formula; case; method; remark; result
pseudomorphic Zr/c-TaN(100) with a clean substrate surface; 2 atomic layers; r2SCAN+rVV10; "a soft, vacancy-free slab, unlike the real crystal; the slab's layers can slide, which moves energies by 0.2 eV"; "Φ 4.08 eV; d_min between first-ML atoms and substrate N 2.41 Å; net Bader charge per atom of the first layer 0.84 e; layer-resolved Hirshfeld spin moment per atom of the top layer, absolute value 0.59 μB; surface-layer d-band centre with respect to the Fermi level 1.57 eV"
initially bare Ru(0001), after adsorbing 15.9 Br per nm²; 0.76 nm² cell; RPBE//r2SCAN+rVV10; "a rebuilt layer, which a real surface needn't reach; r2SCAN+rVV10 missed its lab check on level shifts"; "Φ 5.93 eV; modification-induced work function change, ΔΦ 1.13 eV"